Computed values

trihafnium tetranitride (Hf₃N₄) (No. 227) by PBEsol -> energy relative to the I-43d structure 28.89 meV/atom